DFT results

Crystal; System; Functional; Remark; Result
pristine TiN(100); "reaction Mo(cht)(CO)3 → C10H7MoO3* + H* (by C-H scission, on the surface's metal atoms; Mo(cht)(CO)3 = tricarbonyl(cycloheptatriene)molybdenum) at a full inhibitor layer of acetylacetone (enol) (bound by Hacac → C5H7O2* + ½ H2; 3.4 per nm²), cell footprint 1.78 nm², gas pressure set to 10 Pa"; transition-state theory on rev-vdW-DF2//r2SCAN+rVV10; "not checked against measurements; from a constrained structure, not a true saddle; its electronic state is in doubt; the final products' energy is unknown; with estimated vibrations"; "log10 of the site-normalized net reaction rate in s⁻¹ at 150 °C, with competing channels neglected -57.2; log10 of the site-normalized net reaction rate in s⁻¹ at 250 °C, with competing channels neglected -46.9; log10 of the site-normalized net reaction rate in s⁻¹ at 350 °C, with competing channels neglected -39.9"
amorphous HfO2 with 6.7 OH per nm²; "reaction O-H* + Hf(OiPr)4 → O-Hf(OiPr)3* + iPrOH (Hf(OiPr)4 = tetraisopropoxohafnium) at a full inhibitor layer of (dimethylamino)trimethylsilane (bound by SiMe3(NMe2) + H* → SiC3H9* + C2H7N; 2.5 per nm²), less one molecule per cell,, 1.19 nm² cell, gas at 10 Pa"; transition-state theory on HSE06-D3(BJ)//r2SCAN+rVV10; "not checked against measurements; one patch of a glass that a learned potential made; with estimated vibrations"; decadic logarithm of the rate coefficient in s⁻¹ for reaction out of the adsorbed state at 250 °C 8.4
bare copper(111); "reaction [C6H6N]* + Ir(MeCp)(chd) → MeCp* + [C6H6N]Ir(chd) (Ir(MeCp)(chd) = (1,3-cyclohexadiene)(methylcyclopentadienyl)iridium) at a full inhibitor layer of aniline (bound by aniline → C6H6N* + ½ H2; 5.4 per nm²), less one molecule per cell,, cell footprint 1.48 nm², gas pressure set to 10 Pa"; transition-state theory on optB88-vdW//r2SCAN+rVV10; "not checked against measurements; with estimated vibrations"; "Arrhenius activation energy for desorption of the gaseous product at 250 °C 1.55 eV; base-10 logarithm of the product desorption rate constant in s⁻¹ at 250 °C 1.9"
a-SiO2 (4.1 OH/nm²); "reaction O-H* + HfCp(NMe2)3 → O-Hf(C5H5)(NMe2)2* + HNMe2 (HfCp(NMe2)3 = (cyclopentadienyl)tris(dimethylamido)hafnium) at a full inhibitor layer of (dimethylamino)dimethyl(octyl)silane (bound by SiMe2(nOct)(NMe2) + H* → SiC10H23* + C2H7N; 2.8 per nm²), less one molecule per cell,, 1.45 nm² supercell"; HSE06-D3(BJ)//r2SCAN+rVV10; "not checked against measurements; an unconfirmed saddle; one patch of a glass that a learned potential made; the reference layer relaxed to a lower form; the slab has a lower form"; "ETS relative to the separated reactants 0.26 eV; activation energy Ea referenced to the adsorbed state 1.16 eV; change in transition-state energy on inhibition, inhibited minus uninhibited, most favourable site on each surface 1.93 eV"